Calculated properties

We ran r2SCAN+rVV10//rev-vdW-DF2 on the decomposition of adsorbed IrF to Ir and F adatoms on Ir(211) precovered with 11.0 × 10¹⁴ O atoms/cm² (cell cross-section 1.09 nm^2) (remark: the same calculation in rev-vdW-DF2 missed its lab check on clean surfaces' barriers; the barrier may be too high, as the path starts above the reactants' lowest state; the layer rearranges into a higher form than its reference, and a lower one may exist; the search may have missed a lower arrangement of the layer) and found that its energy of the transition state less that on the clean surface, both relative to the gas is 1.73 eV.
We ran optB88-vdW//rev-vdW-DF2 on the reaction Ru(acac)3* → Ru(acac)2* + acac* on Ru(0001) precovered with 0.6 acac per nm² (1.59 nm² cell, acac: acetylacetonate) (remark: the same calculation in rev-vdW-DF2 missed its lab check on clean surfaces' barriers; the barrier may be too high, as the path starts above the reactants' lowest state; DFT didn't follow the whole path; the clean surface's value is doubtful) and found that its energy of the transition state less that on the clean surface, both relative to the gas is 0.60 eV.
We ran optB88-vdW//rev-vdW-DF2 on the reaction MoH2Cp2* → MoHCp2* + H* on Mo(110) precovered with 11.4 H per nm² (cell cross-section 1.75 nm^2) (remark: the same calculation in rev-vdW-DF2 missed its lab check on clean surfaces' barriers; the clean surface's value is doubtful) and found that its energy of the transition state less that on the clean surface, both relative to the gas is 1.20 eV.
We ran r2SCAN+rVV10//rev-vdW-DF2 on the reaction Si2H6* → 2 SiH3* on Si-terminated NiSi2(111) precovered with 3.3 acac per nm² (1.54 nm² cell, acac: acetylacetonate) (remark: the same calculation in rev-vdW-DF2 missed its lab check on clean surfaces' barriers; the clean surface's cell may differ in width) and found that its energy of the transition state less that on the clean surface, both relative to the gas is 0.59 eV.
We ran RPBE//rev-vdW-DF2 on the reaction N2H4* → 2 NH2* on Rh(111) precovered with 1.3 acac per nm² (1.57 nm² cell, acac: acetylacetonate) (remark: the clean surface's cell may differ in width) and found that its energy of the transition state less that on the clean surface, both relative to the gas is -0.03 eV.
We ran r2SCAN+rVV10//rev-vdW-DF2 on the reaction TiCl3* → TiCl2* + Cl* on Si-terminated C54-TiSi2(111) precovered with 13.2 Si per nm² (1.36 nm² cell) (remark: the same calculation in rev-vdW-DF2 missed its lab check on clean surfaces' barriers; the search may have missed a lower arrangement of the layer; the clean surface's value is doubtful) and found that its energy of the transition state less that on the clean surface, both relative to the gas is 0.32 eV.
We ran RPBE//rev-vdW-DF2 on the reaction Ni(CH2CHCH2)(Cp)* → Ni(Cp)* + CH2CHCH2* on Al/Ni-terminated NiAl(110) precovered with 2.1 CH2CHCH2 per nm² (0.94 nm² cell) (remark: DFT didn't follow the whole path; the clean surface's value is doubtful) and found that its energy of the transition state less that on the clean surface, both relative to the gas is -0.13 eV.
We ran rev-vdW-DF2 on the reaction Ru(acac)2(CO)2* → Ru(acac)2(CO)* + CO* on Al-terminated RuAl(100) precovered with 1.9 acac per nm² (1.61 nm² cell, acac: acetylacetonate) (remark: this method missed its lab check on clean surfaces' barriers; the barrier may be too high, as the path starts above the reactants' lowest state; the saddle has no imaginary mode on a rigid slab; the clean surface was searched harder than the layer; it binds differently on the clean surface) and found that its energy of the transition state less that on the clean surface, both relative to the gas is 0.41 eV.